Computed values

YZn₅Sb (P4/mmm)
functional: HSE06
volume: 20.8 Å³ per atom